gaseous Al(CF3), name: (trifluoromethyl)aluminium
functional: ωB97X-D3(BJ)
zero-point energy: 0.345 eV
lowest harmonic wavenumber: 110 cm-1
highest harmonic wavenumber: 1207 cm-1

fluorosilicate glass (SiOF) with 7% F (modelled as Si36F8O68), one triplet O2 molecule, at one cell's bottleneck, centred 2.51 Å from the nearest atom of the undisturbed glass, closest contact O to F 2.64 Å
functional: PBE0-D3(BJ) on r²SCAN+rVV10 geometries
remark: not checked against measurements; the glass is a bond-switching model; the search can miss sites where the gas takes an electron or reacts
barrier to permeation (highest point of the easiest path through the glass, relative to the free gas): 0.13 eV
barrier to diffusion (highest point of the easiest path through the glass, relative to the lowest site): 0.32 eV

baddeleyite (ZrO2), Mg-vacancy pair (Mg(Zr)–v(O)), most stable geometry for each charge state
functional: HSE06 hybrid DFT
remark: not checked against measurements
change in formation energy at a hydrostatic volume change of -1.5% (charge 0): -32 meV
change in formation energy at a hydrostatic volume change of +1.5% (charge 0): 37 meV
change in formation energy at -2% biaxial strain in the (001) plane (charge 0): -131 meV
change in formation energy at +2% biaxial strain in the (001) plane (charge 0): 47 meV
change in formation energy at -1% strain under uniaxial stress along [100] (charge 0): 14 meV
change in formation energy at +1% strain under uniaxial stress along [100] (charge 0): -13 meV

HF adsorbed on α-quartz SiO2(10-10) with 7.6 vicinal silanols per nm², coverage 0.76 per nm², intact
functional: r²SCAN+rVV10
shortest hydrogen bond (F-H···O, from the adsorbate's H to the acceptor): 1.51 Å
largest change in F-H bond length on adsorption: 0.053 Å

rutile TiO2 with 1 Ga for Ti and 1 interstitial H in 8 formula units, lowest arrangement found, stress-free, space group P1, the ideal rutile cell's axes a ≤ b
functional: DFT (PBEsol)
remark: the same calculation in PBEsol on the r2SCAN+rVV10 structure missed its lab check
optical permittivity along a: 6.51
optical permittivity along b: 6.57
optical permittivity along c: 7.61

CO⁺ + RuCl2 + 2e⁻ fragmentation channel of gas-phase RuCl2(CO) under electron impact
functional: r²SCAN-D4//ωB97X-D3(BJ)
remark: not checked against measurements
thermochemical threshold energy at 0 K: 15.54 eV

Mg atom dissolved interstitially in amorphous TiN, largest interstitial voids as initial sites, relaxed, arithmetic mean over sites
functional: r2SCAN meta-GGA
remark: a learned potential made the glass
Bader charge of Mg (at the easiest hop's saddle): 1.64 e
Bader volume of Mg (at the easiest hop's saddle): 5.3 Å³
magnetic moment of Mg (at the easiest hop's saddle): 0.0 μB
distance from Mg to its nearest atom (at the easiest hop's saddle): 2.04 Å

Al0.67Sc0.33N with 16.7% cation-site La doping in the layered-hexagonal (h-BN-type) phase, layers held planar, lattice-matched in plane to wurtzite (0001), biaxially strained by -2%, one SQS supercell (Al24Sc16La8N48)
functional: HSE06 on r²SCAN+rVV10 geometries
remark: not checked against measurements
energy relative to the wurtzite film: 339.0 meV per formula unit

amorphous InGaZnO_x (In/Ga/Zn molar ratio 3/1/2), O atom (bonded to 3 In at 2.03 to 2.10 Å), non-defective cell, melt-quench realization 5
functional: r2SCAN meta-GGA
remark: such values missed their lab check; a learned potential made the glass
quadrupole coupling C_Q of ¹⁷O: 5.49 MHz
field-gradient asymmetry η: 0.40

Ti6 cluster on freestanding monolayer MoS2 with one in 16 top S atoms missing, most stable cluster geometry obtained, surface reaction not included
functional: DFT (PBEsol)
remark: the same calculation in r2SCAN+rVV10 missed its lab check; each separated part has a vacancy of its own; rests on an intact structure that is metastable against reacting with the surface; the flat form isn't level
binding energy per atom against isolated adatoms (positive if bound): -1.12 eV
energy to detach one atom as an isolated adatom: -1.04 eV
energy to split into adsorbed clusters of 4 and 2 atoms: 0.01 eV
energy to split into adsorbed clusters of 3 and 3 atoms: 1.03 eV

wurtzite ZnO alloyed with Cd at 4.17% of the cation sites, cell and ions relaxed to zero stress, one Zn46Cd2O48 SQS cell, single ferroelectric domain
functional: DFT-LDA
remark: not checked against measurements
elastic constant C11: 216 GPa
elastic constant C12: 137 GPa
elastic constant C13: 123 GPa
elastic constant C33: 232 GPa
elastic constant C44: 36 GPa

gas-phase reaction Mo(OiPr)6 + NH3 → Mo(NH2)(OiPr)5 + iPrOH
functional: PBE0-D3(BJ)
remark: not checked against measurements
reaction enthalpy at 298 K: 52.3 kJ/mol
reaction entropy at 298 K and 1 bar: 34 J/(mol K)

gas-phase dissociative electron attachment e⁻ + GeMe3Et → GeMe2Et + CH3⁻
functional: PBE0-D3(BJ)//ωB97X-D3(BJ)
remark: not checked against measurements
thermochemical threshold energy at 0 K: 3.41 eV

dissociation of adsorbed SiH2OC(CH3)(CHC(CH3)(O)) into acac* and SiH2* on Ir(211), acac: acetylacetonate
functional: r²SCAN+rVV10//rev-vdW-DF2
remark: the same calculation in rev-vdW-DF2 missed its lab check; a pose with a barely broken bond is lower; the saddle has no imaginary mode on a rigid slab; the barrier may be too low, as DFT didn't follow the whole path
activation barrier from the adsorbed reactant: 0.66 eV

elementary step Mo(C6H6)(NH3)* → Mo(C6H6)(NH2)* + H* on β-Mo2N(001) (Mo/N termination)
functional: harmonic transition-state theory on rev-vdW-DF2
remark: this method missed its lab check on barriers; close to its periodic image, so may depend on the cell's size
log10 of the forward rate constant in s⁻¹ (200 °C): 4.4
log10 of the forward rate constant in s⁻¹ (300 °C): 5.7
log10 of the forward rate constant in s⁻¹ (400 °C): 6.7

O-site N dopant in a-In2O3, in place of an O atom that was bonded to four In atoms at 2.17, 2.18, 2.29 and 2.37 Å
functional: r2SCAN meta-GGA
remark: a learned potential made the glass; not checked against measurements, and a related check on crystals missed; one site in one model; in a larger cell the conduction band may take its electrons
reaction energy of filling the O vacancy (negative if favourable) (from ½N2, charge +2 when empty and -1 when filled, Fermi level at the conduction band minimum): 3.79 eV